DFT results

ωB97M-V/SMD//B3LYP-D4 run on the third intermediate in the aqueous cleavage of the Si-N bond of Si(NHSiH3)(NH2)2-NHSiH3 (a cluster model of silicon nitride) by H2F3⁻, 3 further explicit waters, etchant at 1 mol/L, associative path; at this point: adduct finished: Wiberg bond index of the Si–N bond to the leaving group = 0.62, IAO atomic charge at the Si centre = 1.78 e, IAO-derived partial atomic charge on the N being displaced = -1.17 e